At the r2SCAN level, InMo₆Ta₆Mg₄GeC₉ (Cm, monoclinic) shows an E_form of -0.38 eV/atom. At the r2SCAN+rVV10 level, ZnSbO₃F (Cm, monoclinic) shows an E_form of -1.90 eV/atom. According to r2SCAN, TiIr2 (Immm) (no spin) has an E_form of -0.56 eV/atom. According to r2SCAN, Sr₃V₂O₈ (strontium orthovanadate) (R-3c, rhombohedral) has an E_form of -3.13 eV/atom. At the r2SCAN level, Zn3In2O6 (P21/m) shows an E_form of -1.69 eV/atom. At the r2SCAN level, BaCa2Ru2O7 (Cmc21) shows an E_form of -2.22 eV/atom. According to r2SCAN, Ti₆Zr₄Cs₈Ge₆O₃₅Te (P1, triclinic) has an E_form of -2.67 eV/atom. At the r2SCAN level, Sc₃C₂ (P2/m, monoclinic) shows an E_form of -0.56 eV/atom. According to r2SCAN, AlCsSi₄Te₁₀ (I-4, tetragonal) has an E_form of -0.32 eV/atom. According to r2SCANh, GeTa₂O₆ (C2/c, monoclinic) has an E_form of -2.69 eV/atom. According to r2SCAN, Hg2Nb2O7 (C2/c) has an E_form of -1.98 eV/atom. According to r2SCAN, Cd₂Pd₂Ba (I4/mmm, tetragonal) has an E_form of -0.51 eV/atom. According to HSE06, AlInP₂ (I-42d, tetragonal) has an E_form of -0.54 eV/atom. According to r2SCAN, ScGeTe₃ (P-31m, trigonal) has an E_form of -0.78 eV/atom. According to r2SCAN, ScSrS₂ (R-3m, rhombohedral) has an E_form of -2.21 eV/atom. At the r2SCAN level, AlBe₃N₃ (R3m, rhombohedral) shows an E_form of -1.25 eV/atom. At the r2SCAN level, Ta₂CS (P3m1, trigonal) shows an E_form of -0.81 eV/atom. At the r2SCAN level, VNbZn₂La₄O₁₂ (P-1, triclinic) shows an E_form of -3.10 eV/atom. At the r2SCAN level, SnMg₆O₈ (Fm-3m, cubic) shows an E_form of -2.69 eV/atom. According to r2SCAN+rVV10, In₂Sc₉N₈ (R-3m, rhombohedral) (non-spin-polarized) has an E_form of -1.95 eV/atom. According to r2SCAN+U, WPdO₄ (P-1, triclinic) has an E_form of -1.58 eV/atom. According to r2SCAN+rVV10, SnInF₇ (P2₁, monoclinic) has an E_form of -2.77 eV/atom. At the r2SCAN level, MoTaTi (P3m1, trigonal) shows an E_form of -0.09 eV/atom. According to r2SCAN, Y2NiSi3 (C2221) has an E_form of -0.89 eV/atom.